Computed values

RPBE predicts that Pt-segregated Cu(111)/Ru(0001) coincidence interface (one solute per 0.72 nm² of interface, lattice-matched at 13:12 surface cells with a 16.1° twist, mismatch strain of -2.7% and -2.7% taken up by Ru) (remark: not checked against measurements; an idealized interface, with no sites tried inside the Ru) has a segregation energy from a substitutional site in bulk Cu (negative if bound) (most stable site) of -0.02 eV.
RPBE predicts that Sb segregated at the Σ5 (310)[001] symmetric tilt grain boundary in fcc Cu (area per solute atom of 0.81 nm²) (remark: the same calculation in r2SCAN missed its lab check) has a segregation energy from a substitutional site in bulk Cu (negative if bound) (most stable site) of -0.83 eV.
r2SCAN gives Ag-segregated Cu(001)/TiN(001) coincidence interface (substituting for Cu 1.3 Å from the interface plane, one solute atom per 0.83 nm², matched at 13:9 surface cells, rotated by 33.7°, TiN strained by 1.5% and 1.5%) (remark: not checked against measurements; an idealized interface, with no sites tried inside the TiN) a segregation energy from a substitutional site in bulk Cu (negative if bound) of -0.30 eV.
r2SCAN predicts that P at the Cu(111)/3C-SiC(111) coincidence interface with Si-terminated SiC (one solute per 0.72 nm² of interface, lattice-matched at 13:9 surface cells with a 13.9° twist, mismatch strain of -1.4% and -1.4% taken up by SiC) (remark: not checked against measurements; an idealized interface, with no sites tried inside the SiC) has a segregation energy from a substitutional site in bulk Cu (negative if bound) (most stable site) of -0.94 eV.
PBEsol gives Sn at the Cu(111)/TaN(0001) coincidence interface with N-terminated WC-type TaN (one solute per 0.66 nm² of interface, lattice-matched at 4:3 surface cells with a 30° twist, mismatch strain of -0.6% and -0.6% taken up by TaN) (remark: not checked against measurements; an idealized interface, with no sites tried inside the TaN) a segregation energy from a substitutional site in bulk Cu (negative if bound) (most stable site) of 0.04 eV.
RPBE gives Cl at the Cu(111)/α-quartz SiO$_2$(0001) coincidence interface with O-terminated SiO$_2$ (one solute per 0.66 nm² of interface, lattice-matched at 4:1 surface cells with a 0° twist, mismatch strain of 2.8% and 2.8% taken up by SiO$_2$) (remark: not checked against measurements; an idealized interface, with no sites tried inside the SiO2) a segregation energy from a substitutional site in bulk Cu (negative if bound) (most stable site) of -1.83 eV.
r²SCAN+rVV10 predicts that the Cu(111)/double-layer graphene coincidence interface containing Ru (substituting on the most compressed Cu site, one solute atom per 0.66 nm², matched at 12:13 surface cells, rotated by 16.1°, graphene strained by -1.5% and -1.5%) (remark: not checked against measurements; an idealized interface, with no sites tried inside the graphene) has a segregation energy from a substitutional site in bulk Cu (negative if bound) of 0.15 eV.